Calculated properties

Within GGA-PBE, ordered Sc$_{0.5}$Ga$_{0.5}$N (P3m1) (+3% (11-20) biaxial strain) is found to have a strain normal to the (11-20) plane of -2.216 %.

Within rigid-ion Morse (force field), O$_{6}$SnSr$_{2}$Zr (I4/m) (-2% (110) biaxial strain) is found to have a volume of 13.4 Å³ per atom.

Within PET-MAD-S 1.6 (machine-learned potential), Ag$_{2}$F$_{5}$Li$_{3}$ (Immm) (+1.6% (001) biaxial strain) is found to have a volume of 10.8 Å³ per atom.

C$_{2}$CrMo (P6$_{3}$/mmc) was studied in GGA-PBEsol (remark: doubtful: the average over energy may be far from the value at the Fermi level itself, and can even change the other way), where its density of states within about 0.2 eV of the Fermi level equals 0.313 states/eV per atom.